First-principles data

Co1 Ge1 Mo1 (Pnma) (pressurized to 6 GPa) was studied in r2SCAN, where its maximum first-shell Mo–neighbour separation r_max equals 2.834 Å and its volume change equals -2.416 %.